Formula, Symmetry, Case, Functional, Remark, Result
BeAl2SiN4 (010), #7, -, "G0W0 from r2SCAN, with the vacuum from r2SCAN", -, ionization energy (G0W0) 7.58 eV; EA (G0W0) 0.29 eV
crednerite CuMnO2, -, -, "a learned potential, on slabs that it relaxed and DFT didn't", -, "average surface energy of the equilibrium crystal shape from slabs relaxed with a machine-learned potential rather than DFT 0.83 J m⁻²; Wulff area fraction of the main facet family from slabs relaxed with a machine-learning potential but not with DFT 46 %; Wulff shape flatness (MLIP-relaxed slabs, no DFT relaxation) 1.71; elongation of the equilibrium crystal shape from slabs relaxed with a machine-learned potential rather than DFT 1.516; Wulff particle sphericity Ψ (surface slabs relaxed by a machine-learning force field, not DFT) 0.79"
Ba2Ni3N2, #41, non-spin-polarized, DFT-r2SCAN, -, crystallographic density Dx 5.88 g/cm³; atomisation energy per atom 4.43 eV per atom; density of states at the Fermi energy 0.707 per eV per atom
Rh2Cd2B, #63, -, r2SCANh, -, magnetic moment 0.00 μB per atom
Pa2SnSb3, #115, -, DFT-r2SCAN, -, ρ × λ 22.2 10⁻¹⁶ Ω m²; ρλ along the best axis 16.5 10⁻¹⁶ Ω m²; ρ × λ (worst-case axis) 70.9 10⁻¹⁶ Ω m²; current spin polarization (I_maj − I_min)/(I_maj + I_min) 0.00 %
ordered SnSe0.5S0.5, #26, -, G0W0 with spin-orbit coupling, -, calculated electronic band gap 1.09 eV
CdIn4Sb4S (11-20), #160, -, RPBE, relaxed again to a volume 9% larger than its try's, energy of oxygen adsorption with the revised Perdew–Burke–Ernzerhof (RPBE) functional 0.93 eV; E_ads of CO (RPBE) -0.05 eV; ΔE(*O) − ΔE(*CO) (GGA-RPBE) 0.98 eV
Hf3Rh4 (10-10), #148, -, DFT-r2SCAN, -, surface energy σ 2.07 J m⁻²
Zn16PoO15, #8, -, B3LYP, -, atomic volume 13.1 A^3/atom
LaCuSn, #194, -, DFT-r2SCAN, -, formation energy from the elements -0.67 eV per atom
Bi3AlO6, #36, -, a search for surface states (r2SCAN), the crystal distorts in a learned potential, calculated extent of unoccupied surface states into the band gap 0.06 eV; calculated energy by which filled surface states extend into the bandgap 0.21 eV; calculated portion of the bandgap spanned by surface states 0.27 eV
Ne63Tl, #225, -, rev-vdW-DF2, the magnetic order is undecided, largest local moment 0.39 μ_B; μ_0M_s 0.01 T; absolute spin polarisation at the Fermi level 100 %
Li8Te2O9, #2, -, DFT-r2SCAN, -, formation energy from the elements -1.85 eV per atom
Zr2TaSi2, #127, -, linear response in r2SCAN, -, EPC constant λ calculated with r2SCAN 0.18
BiIn4Te3, #139, S_i, r2SCAN+rVV10, with the framework broken, E_bind (single S interstitial) -0.33 eV
Sc6IrO12, #148, Co_i, DFT-r2SCAN, -, change in cell volume induced by one extra cobalt atom 3.4 Å3; net cell magnetic moment change ΔM for one added Co atom 0.00 μ_B
Zn2TaN3, #36, -, G0W0 from r2SCAN (with r2SCAN's spin-orbit coupling added), -, minimum vertical band gap from one-shot GW with spin-orbit coupling 3.69 eV; lowest direct bandgap relative to the fundamental bandgap (one-shot GW with spin-orbit interaction) 0.09 eV
CaGd2O4, #62, -, DFT-r2SCAN, -, lowest formation energy of an AB + BA antisite defect pair 0.21 eV
Sc6Pd7Al16, #225, -, DFT-r2SCAN, -, formation energy from the elements -0.77 eV per atom
LaTiBi3, #57, H_i, r2SCAN+rVV10, -, E_bind (single H interstitial) -0.21 eV; change in cell volume induced by one extra hydrogen atom 3.8 Å3; net cell magnetic moment change ΔM for one added H atom 0.00 μ_B
Fe14GaGe, P4/mmm, -, DFT-r2SCAN, -, largest local moment 2.95 μ_B; μ_0M_s 2.23 T; absolute spin polarisation at the Fermi level 39 %; min(E_non-FM) − EFM 50 meV per magnetic atom
inverse spinel zinc orthostannate, #95, -, DFT-HSE06, -, calculated Eg^dir 3.26 eV; calculated electronic band gap Eg with SOC included 3.26 eV
ordered Mg0.75Zn0.25Te (102), #121, slab: large, the study of adsorption in HSE06+D4 (starting from r2SCAN's structures), -, ΔE_ads(CO) at the HSE06-D4 level -0.51 eV
CaV4O8, C2/m, -, r2SCAN+U, -, crystallographic density Dx 3.75 g/cm³; formation energy with respect to competing phases 90 meV per atom